Calculated properties

With r2SCAN with spin–orbit coupling, we obtain for BaBiSe2F [P4/nmm] (remark: The undoped crystal's own electrons and holes change the coefficient by 10 μV/K or more up to 10¹⁹ per cm³ at 600 K and up to 10²⁰ at 900 K, and the second set's often at heavier doping and lower temperature too. Those values, of which some even have their sign reversed, hang on the gap, and on giving electrons and holes the same relaxation time. r2SCAN usually makes a gap too narrow. HSE06 gives these bands a gap of 0.54 eV) a undoped Seebeck coefficient with scattering by density of states (300 K) of -639 μV/K, a undoped Seebeck coefficient with scattering by density of states (600 K) of -388 μV/K and a undoped Seebeck coefficient with scattering by density of states (900 K) of -272 μV/K.

With HSE06 with spin–orbit coupling, we obtain for trigonal Pb2Bi2Se5 [P-3m1] a undoped Seebeck coefficient with scattering by density of states (300 K) of -325 μV/K, a undoped Seebeck coefficient with scattering by density of states (600 K) of -220 μV/K and a undoped Seebeck coefficient with scattering by density of states (900 K) of -161 μV/K.

Calculations on B2 TiOs [Pm-3m] with HSE06 with spin–orbit coupling yield a undoped Seebeck coefficient with scattering by density of states (300 K) of -1 μV/K, a undoped Seebeck coefficient with scattering by density of states (600 K) of -2 μV/K and a undoped Seebeck coefficient with scattering by density of states (900 K) of -1 μV/K.

With r2SCAN with spin–orbit coupling, we obtain for orthorhombic BaPdS2 [Cmcm] (remark: The undoped crystal's own electrons and holes change the coefficient by 10 μV/K or more up to 10¹⁸ per cm³ at 300 K, up to 10¹⁹ at 600 K and up to 10²⁰ at 900 K, and the second set's often at heavier doping and lower temperature too. Those values, of which some even have their sign reversed, hang on the gap, and on giving electrons and holes the same relaxation time. r2SCAN usually makes a gap too narrow. HSE06 gives these bands a gap of 1.19 eV) a undoped Seebeck coefficient with scattering by density of states (300 K) of -532 μV/K, a undoped Seebeck coefficient with scattering by density of states (600 K) of -270 μV/K and a undoped Seebeck coefficient with scattering by density of states (900 K) of -177 μV/K.